Simulation summary

zirconium monophosphide (Fm-3m), neutral point defect Vac_P, 32-atom cell
functional: DFT-r2SCAN
DOS near E_F (about ±0.4 eV): 0.469 states/eV per atom

ZrTaN2 (P-6m2), neutral point defect Vac_Ta, 36-atom cell
functional: revPBE
DOS near E_F (about ±0.4 eV): 0.350 states/eV per atom

NiAs-type aluminium arsenide (P63/mmc), neutral point defect Vac_Al, 72-atom cell
functional: DFT-r2SCAN
remark: doubtful
DOS near E_F (about ±0.4 eV): 0.247 states/eV per atom

disilicon carbide (Imm2), neutral point defect Vac_Si (next to 2 C), 30-atom cell
functional: DFT-PBE
DOS near E_F (about ±0.4 eV): 0.038 states/eV per atom

IrCoNiAl3 (P4mm), point defect Ge_Al (next to 6 Al, 4 Ir and 4 Ni), 8.33% Ge
functional: DFT-PBEsol
DOS near E_F (about ±0.4 eV): 0.407 states/eV per atom
spin polarization P close to the Fermi level: 5.65 %
net spin magnetization integrated over the cell: 2.225 μB
highest spin moment of any atom: 0.491 μB

Ta6Fe7 (R-3m)
functional: DFT-PBEsol
DOS near E_F (about ±0.4 eV): 1.067 states/eV per atom
spin polarization P close to the Fermi level: -8.34 %
highest spin moment of any atom: 1.308 μB

NbMoS4 (P-6m2), point defect Ta_Mo, 1 in 4
functional: PBE+D3(BJ)
remark: doubtful
DOS near E_F (about ±0.4 eV): 0.479 states/eV per atom

LaRuSi (P4/nmm), point defect Sb_Si, 1 in 8
functional: DFT-r2SCAN
DOS near E_F (about ±0.4 eV): 0.627 states/eV per atom